Computed values

Within r²SCAN and HSE06, SrPdRhO6 (P312) (remark: signs depend on the cell's orientation) is found to have a piezoelectric strain coefficient (d14) of -5.8 pC/N and a piezoelectric strain coefficient (d22) of -2.3 pC/N.
Ca2AsPO7 (Cm) was studied in r²SCAN (remark: signs depend on the cell's orientation), where its piezoelectric strain coefficient (d11) equals 5.1 pC/N, its piezoelectric strain coefficient (d12) equals 0.7 pC/N, its piezoelectric strain coefficient (d13) equals -1.7 pC/N, its piezoelectric strain coefficient (d15) equals -3.7 pC/N, its piezoelectric strain coefficient (d24) equals 8.5 pC/N and its piezoelectric strain coefficient (d26) equals -9.6 pC/N.
Ba2MgAs2 (Cmc2_1) was studied in r²SCAN+rVV10 and r²SCAN (remark: signs depend on the cell's orientation), where its piezoelectric strain coefficient (d15) equals -1.4 pC/N, its piezoelectric strain coefficient (d24) equals -17.0 pC/N, its piezoelectric strain coefficient (d31) equals -0.5 pC/N, its piezoelectric strain coefficient (d32) equals -11.7 pC/N and its piezoelectric strain coefficient (d33) equals 13.1 pC/N.
Within r²SCAN, SrHfGe2O7 (C2) (remark: signs depend on the cell's orientation) is found to have a piezoelectric strain coefficient (d14) of 5.3 pC/N, a piezoelectric strain coefficient (d16) of 4.5 pC/N, a piezoelectric strain coefficient (d21) of 1.1 pC/N, a piezoelectric strain coefficient (d22) of -3.1 pC/N, a piezoelectric strain coefficient (d23) of -1.1 pC/N and a piezoelectric strain coefficient (d25) of 3.2 pC/N.
Within r²SCAN+rVV10 and r²SCAN, Sn(PF6)F (P1) (remark: signs depend on the cell's orientation) is found to have a piezoelectric strain coefficient (d11) of -33.9 pC/N, a piezoelectric strain coefficient (d12) of 2.8 pC/N, a piezoelectric strain coefficient (d13) of 3.4 pC/N, a piezoelectric strain coefficient (d14) of 3.6 pC/N, a piezoelectric strain coefficient (d15) of 24.8 pC/N and a piezoelectric strain coefficient (d16) of -21.5 pC/N.
Within r²SCAN+rVV10 and r²SCAN, Hg2BeTe3 (Cmc21) (remark: signs depend on the cell's orientation) is found to have a piezoelectric strain coefficient (d15) of -8.4 pC/N, a piezoelectric strain coefficient (d24) of -8.5 pC/N, a piezoelectric strain coefficient (d31) of -0.2 pC/N, a piezoelectric strain coefficient (d32) of -1.4 pC/N and a piezoelectric strain coefficient (d33) of 0.7 pC/N.
HfTi2Pt4Sb4 (I-42m) was studied in r²SCAN (remark: signs depend on the cell's orientation), where its piezoelectric strain coefficient (d14) equals -3.4 pC/N and its piezoelectric strain coefficient (d36) equals -2.2 pC/N.
MgGa2Te2Se2 (C2) was studied in r²SCAN+rVV10 and r²SCAN (remark: signs depend on the cell's orientation), where its piezoelectric strain coefficient (d14) equals 0.8 pC/N, its piezoelectric strain coefficient (d16) equals -4.0 pC/N, its piezoelectric strain coefficient (d21) equals -3.4 pC/N, its piezoelectric strain coefficient (d22) equals 1.1 pC/N, its piezoelectric strain coefficient (d23) equals 2.2 pC/N and its piezoelectric strain coefficient (d25) equals -1.3 pC/N.
SrTeSe2 (Pm) was studied in r²SCAN+rVV10 and r²SCAN (remark: signs depend on the cell's orientation), where its piezoelectric strain coefficient (d31) equals 3.7 pC/N, its piezoelectric strain coefficient (d32) equals 12.0 pC/N, its piezoelectric strain coefficient (d33) equals 4.1 pC/N and its piezoelectric strain coefficient (d35) equals -71.9 pC/N.
BiGaTe (Cm) was studied in r²SCAN+rVV10 and r²SCAN (remark: signs depend on the cell's orientation), where its piezoelectric strain coefficient (d31) equals 0.1 pC/N, its piezoelectric strain coefficient (d32) equals 1.0 pC/N, its piezoelectric strain coefficient (d33) equals 4.4 pC/N and its piezoelectric strain coefficient (d35) equals 14.5 pC/N.
Within r²SCAN+U and HSE06, potassium hypochromate (Fmm2) (remark: signs depend on the cell's orientation) is found to have a piezoelectric strain coefficient (d15) of 13.0 pC/N, a piezoelectric strain coefficient (d24) of 18.2 pC/N, a piezoelectric strain coefficient (d31) of 8.2 pC/N, a piezoelectric strain coefficient (d32) of -1.8 pC/N and a piezoelectric strain coefficient (d33) of 5.4 pC/N.
Within r²SCAN, YAl7N8 (Cm) (remark: signs depend on the cell's orientation) is found to have a piezoelectric strain coefficient (d11) of 8.2 pC/N, a piezoelectric strain coefficient (d12) of -3.8 pC/N, a piezoelectric strain coefficient (d13) of -3.4 pC/N, a piezoelectric strain coefficient (d15) of 1.5 pC/N, a piezoelectric strain coefficient (d24) of 3.9 pC/N and a piezoelectric strain coefficient (d26) of -4.5 pC/N.
Within r²SCAN+rVV10 and r²SCAN, Sr2ZnAsP (Cmc2_1) (remark: signs depend on the cell's orientation) is found to have a piezoelectric strain coefficient (d15) of -1.5 pC/N, a piezoelectric strain coefficient (d24) of -22.2 pC/N, a piezoelectric strain coefficient (d31) of 0.7 pC/N, a piezoelectric strain coefficient (d32) of -22.5 pC/N and a piezoelectric strain coefficient (d33) of 22.4 pC/N.
Within r²SCAN+U and HSE06, SrLaMnSnO6 (P1) (remark: signs depend on the cell's orientation) is found to have a piezoelectric strain coefficient (d11) of 2.1 pC/N, a piezoelectric strain coefficient (d12) of 0.3 pC/N, a piezoelectric strain coefficient (d13) of -1.4 pC/N, a piezoelectric strain coefficient (d14) of 1.4 pC/N, a piezoelectric strain coefficient (d15) of 0.0 pC/N and a piezoelectric strain coefficient (d16) of -0.8 pC/N.
Within r²SCAN+rVV10 and r²SCAN, ZnInAlTe3Se (P1) (remark: signs depend on the cell's orientation) is found to have a piezoelectric strain coefficient (d21) of 0.8 pC/N, a piezoelectric strain coefficient (d22) of -1.4 pC/N, a piezoelectric strain coefficient (d23) of 0.4 pC/N, a piezoelectric strain coefficient (d24) of 0.6 pC/N, a piezoelectric strain coefficient (d25) of -4.2 pC/N and a piezoelectric strain coefficient (d26) of -0.3 pC/N.
GaPO3Se (P1) was studied in r²SCAN (remark: signs depend on the cell's orientation), where its piezoelectric strain coefficient (d21) equals 3.2 pC/N, its piezoelectric strain coefficient (d22) equals 0.4 pC/N, its piezoelectric strain coefficient (d23) equals -2.0 pC/N, its piezoelectric strain coefficient (d24) equals 2.3 pC/N, its piezoelectric strain coefficient (d25) equals 6.1 pC/N and its piezoelectric strain coefficient (d26) equals -11.3 pC/N.